Computed values

When one impact of a neutral 25 eV Xe atom on Cl/Si(100) at a coverage of 10.2 atoms/nm² (starting from the clean p(2×2) buckled-dimer surface) (incident along the surface normal, on a trajectory passing 1.55 Å from the Cl atom 0.7 Å below the top and 1.81 Å from the Cl atom 1.9 Å below the top, substrate at 0 K) is calculated with r²SCAN+rVV10 on r²SCAN geometries (remark: not checked against measurements; one trajectory, not a mean), the lasting energy change (of the relaxed slab and whatever left it, at rest, over the untouched slab and the free projectile) is 3.01 eV. When monolayer MoSe2 with an adsorbed Al_6 cluster (no reaction with the surface) is calculated with r²SCAN+rVV10 (remark: this method missed its lab check), the energy of the heaped or upright form less the flat-lying form is -0.88 eV. We ran RPBE on W on the Ni site at the (011) twin boundary in MnP-type NiSi (1 solute atom per 0.66 nm²) (remark: not checked against measurements) and found that its segregation energy from a substitutional site in bulk NiSi (negative if bound) (most stable site) is -0.15 eV. When a single adatom of W at a step of type A (square microfacet) on Rh(111) is calculated with RPBE (remark: the adatom is metastable, as it's lower once it enters or rearranges the surface), the energy at the step's foot relative to the terrace is -1.163 eV. When the band of the antisymmetric deformation of CH3 bonded to Al (4 modes per cell) at the reacting site after the step O-SiMe3* + AlMe3 → O-AlMe2* + SiMe4 (earlier: SiMe3(NMe2) binds at O-H and loses NMe2 as HNMe2) on α-cristobalite SiO2(101) with 4.9 single silanols per nm² (1.6 nm² cell) is calculated with DFT-PBEsol (remark: such values missed their lab check in r2SCAN+rVV10; the product may have lower forms), the harmonic wavenumber (intensity-weighted mean) is 1398 cm-1. We ran ωB97X-D3(BJ) on the vapor-phase conversion of Ru(CH2CHCHCH2)(CO)2 into RuH(CH2CHCHCH2)(GeH3)(CO)2 via GeH4 oxidative addition (remark: a species has a lower, rearranged form) and found that its Ge-H distance (broken bond, in the product) is 4.04 Å, its Ge-H Mayer bond order (broken bond, in the product) is 0.00, its Ru-Ge distance (new bond in the product) is 2.50 Å, its Ru-Ge Mayer bond order (new bond in the product) is 0.74, its Ru-H distance (new bond in the product) is 1.62 Å and its Ru-H Mayer bond order (new bond in the product) is 0.75. We ran r²SCAN+rVV10//rev-vdW-DF2 on the reaction SiCl2CH3* → CH3* + SiCl2* on Mo/Si-terminated tetragonal MoSi2(110) (remark: the same calculation in rev-vdW-DF2 missed its lab check) and found that its activation barrier from the adsorbed reactant is 1.30 eV. We ran DFT-r2SCAN on an O atom (bonded to 1 In, 1 Ga and 1 Zn; 2.84 Å from the defect) at interstitial H (charge -1; as H on metal; nearest metals In at 1.7 Å, Zn at 2.7 Å, Zn at 2.9 Å, Ga at 3.3 Å and Ga at 3.8 Å) in amorphous 2:3:1 indium-gallium-zinc oxide (remark: such values missed their lab check; a learned potential made the glass; usually not the lowest form at this charge; includes a lasting rearrangement of the glass) and found that its quadrupole coupling C_Q of ¹⁷O is 4.47 MHz and its field-gradient asymmetry η is 0.35. We ran PBEsol ΔSCF on r²SCAN+rVV10 geometries on a C atom (in C11H24N3Zr; bonded to H, 2 C and Zr; one of 5 alike) of reacted ZrCp(NMe2)3 (turned into C11H24N3Zr (with H from the slab, on Ga and O)) on a-InGaZnO4 with OH coverage of 6.9 nm⁻² (adsorption density 0.86 nm⁻²) (remark: not checked against measurements; one small patch, and a learned potential made the glass; the surface is metastable, as it has a lower form; other products may be lower) and found that its core-level C 1s binding-energy shift (relative to C bonded to H, 2 C and Zr in gaseous ZrCp(NMe2)3) is -0.10 eV. We ran PBE0-D3(BJ)/SMD//B3LYP-D4 on the aqueous cleavage of the Si-O bond of SiF-O at a bridgehead of the cage Si(OSiH2O)3SiH (a cluster model of SiO2) by HF2⁻ (3 further explicit waters, etchant at 1 mol/L, associative path) (remark: this method missed its lab check) and found that its Gibbs energy of the reactant complex relative to the separated reactants (25 °C) is 29.8 kJ/mol, its Gibbs energy of the first transition state relative to the separated reactants (Si-F forms, 25 °C) is 54.2 kJ/mol, its Gibbs energy of the intermediate relative to the separated reactants (adduct, 25 °C) is 22.8 kJ/mol, its Gibbs energy of the second transition state relative to the separated reactants (Si-O breaks and H transfer, 25 °C) is 44.7 kJ/mol and its Gibbs energy of the product complex relative to the separated reactants (25 °C) is -8.3 kJ/mol. We ran DFT-PBEsol on the band of the rock of CH3 bonded to N (mixed with the antisymmetric N-C stretch of CH3 bonded to N; the 3rd highest in wavenumber of 4 such; 6 modes per cell) at the reacting site after the step C-H* + Hf(NMe2)4 → C-Hf(NMe2)3* + HNMe2 on diamond(111), with one H on each top C atom (0.9 nm² cell) (remark: not checked against measurements; the product may have lower forms; rough, from few k-points) and found that its infrared intensity (per cell, summed over both in-plane directions) is 11 km/mol. When the P63mc phase of GaN incorporating 1.2×10²¹ As atoms per cm³ in place of 2.78% of its N atoms (periodic dopants in the neutral charge state, lattice vectors of the r2SCAN-relaxed undoped host) is calculated with DFT-r2SCAN (remark: not checked against measurements), the mean linear lattice strain if the cell were freed is 0.700 %, the lattice strain along c if the cell were freed is 0.727 %, the lattice strain perpendicular to c if the cell were freed is 0.687 %, the linear lattice strain per dopant density is 5.74 Å³ and the theoretical change in the band gap from the dopants' lattice strain alone is -0.142 eV. We ran DFT-r2SCAN on the In-doped (10-13)[1-210] symmetric tilt GB in hcp Ru (lowest-energy site, one solute atom per 0.67 nm²) and found that its shortest In-Ru distance from the solute is 2.78 Å, its Bader charge of the In solute is 0.57 e and its Voronoi volume of the In solute is 15.9 Å³. When the etch step (*N)2(*NH)Sn(NH2) + HCl(g) → (*N)2(*NH)SnCl + NH3(g) (HCl replacing NH2; Sn in place of the reacting Si atom) on (0001)-oriented β-Si3N4 covered by NH2 and NH species at respective areal densities of 6.0 and 6.0 per nm² (cell area 1.50 nm²) is calculated with rev-vdW-DF2//r²SCAN+rVV10 (remark: r2SCAN+rVV10 missed its lab check on barriers; a higher saddle may lie on the way; the saddle covers only a later part of the step), the activation barrier (from the start of the path) is 0.17 eV and the transition-state energy (relative to the separated reactants) is -0.86 eV. When an O atom (bonded to 4 In at 2.02 to 2.25 Å) in amorphous ternary oxide containing indium and zinc in a mole ratio of 2 to 1 (pristine, quenched model 8) is calculated with DFT-r2SCAN (remark: such values missed their lab check; a learned potential made the glass), the quadrupole coupling C_Q of ¹⁷O is -1.16 MHz and the field-gradient asymmetry η is 0.67. When an O atom (bonded to 2 Ga and 1 Zn; 2.98 Å from the defect) at two interstitial H from a split H2 (charge 0; as one H on metal and a hydroxyl; the metals nearest to either H are In at 1.7 Å, Zn at 2.5 Å, Ga at 2.6 Å, In at 2.6 Å and Ga at 3.0 Å) in amorphous 2:1:1 indium-gallium-zinc oxide is calculated with LAK on r²SCAN geometries (remark: such values missed their lab check; a learned potential made the glass; the structure isn't a minimum in HSE06), the quadrupole coupling C_Q of ¹⁷O is 4.00 MHz. When rock salt AlN with Ga on 12.5% of the cation sites and La on 12.5% of the cation sites (stress-free, one quasi-random Al36Ga6La6N48 cell) is calculated with DFT-PBEsol (remark: the same calculation in HSE06 missed its lab check), the theoretical band gap (counting any defect levels) is 2.12 eV. We ran harmonic transition-state theory on r²SCAN+rVV10//rev-vdW-DF2 on Ti(CH3)Cl3* → Ti(CH2)Cl3* + H* on Si-terminated C54-TiSi2(111) with 17.6 Ti/nm² preadsorbed (supercell area of 1.36 nm²) (remark: the same calculation in rev-vdW-DF2 missed its lab check on clean surfaces' barriers; the program warned about an electronic state; it may split as it lands; may be too fast, as any rise to the separated fragments isn't counted) and found that its log10 of the forward rate constant in s⁻¹ (200 °C) is 9.8, its log10 of the forward rate constant in s⁻¹ (300 °C) is 10.3 and its log10 of the forward rate constant in s⁻¹ (400 °C) is 10.7. When the band of the bend of OH bonded to two Al (mixed with the bend of OH bonded to two Al and Ti; the 3rd highest in wavenumber of 3 such; 2 modes per cell) at the reacting site after the step O-SiMe3* + TiCl4 → O-TiCl3* + SiMe3Cl (earlier: SiMe3(NMe2) binds at O-H and loses NMe2 as HNMe2) on hydroxylated α-Al2O3(0001), with 15.3 bridging OH per nm² (1.4 nm² cell) is calculated with DFT-PBEsol (remark: not checked against measurements; the product may have lower forms; less sure, as it couples to atoms that were held), the infrared intensity (per cell, field normal to the surface) is 26 km/mol. When a N-site vacancy neighboring an As atom occupying a N lattice site in θ-tantalum nitride (P-6m2) (most stable configuration on the diffusion path) is calculated with RPBE (remark: a rival form or path lies close; a doubtful electronic state; not checked against measurements), the relaxation volume is 14.5 Å³. When a C atom occupying an In lattice site in hexagonal indium nitride (defect charge +1, C in a relaxed off-site position, scattering by free carriers excluded, 1e20 defects per cm³) is calculated with r²SCAN + T-matrix and Boltzmann transport (remark: this method missed its lab check on dopants that give free carriers; the defect's scattering is probably a little low), the mean phonon-defect scattering rate from the force-constant change alone (0.5 THz) is 0.20 ns⁻¹, the mean phonon-defect scattering rate from the force-constant change alone (1 THz) is 6.7 ns⁻¹, the mean phonon-defect scattering rate from the force-constant change alone (1.5 THz) is 120 ns⁻¹, the mean phonon-defect scattering rate from the force-constant change alone (2 THz) is 59 ns⁻¹, the mean phonon-defect scattering rate from the force-constant change alone (3 THz) is 97 ns⁻¹ and the mean phonon-defect scattering rate from the force-constant change alone (4 THz) is 110 ns⁻¹. When Ir(acac)(CO)2 adsorbed on Ir(111) precovered with 5.6 NH per nm² (1.61 nm² cell, acac: acetylacetonate) is calculated with rev-vdW-DF2 (remark: the layer has a lower arrangement that the search missed; the search may have missed a lower arrangement of the layer), the work function change on adsorption is 0.13 eV. When H at an interstitial site neighboring a Si-site vacancy in zinc-blende silicon carbide (3C polytype, charge -1, C3v symmetry, local vibrational mode: the 2nd highest of 2, a bend or wag of H across its bond to C, 2-fold degenerate) is calculated with RPBE at r²SCAN's lattice, the harmonic wavenumber is 1000 cm-1. We ran DFT-HSE06 on an O vacancy near the amorphous SiO2/β-Ga2O3(-201) interface (6.1 Å into β-Ga2O3 from interface 2, site bonded to 4 Ga) (remark: one site in one model; a metastable level; not converged with the cell's size; an unsure charge correction; this method missed its lab check) and found that its transition level above valence band of β-Ga2O3 (+2/+1) is 3.51 eV, its transition level below conduction band of β-Ga2O3 (+2/+1) is 0.68 eV, its transition level above valence band of amorphous SiO2 (+2/+1) is 3.92 eV and its transition level below conduction band of amorphous SiO2 (+2/+1) is 3.55 eV.